Calculated properties

| crystal | space group | functional | volume [Å³/atom] |
|---|---|---|---|
| monoclinic Hf₃Sn₂O₈ | Pc, no. 7 | r²SCAN | 14 |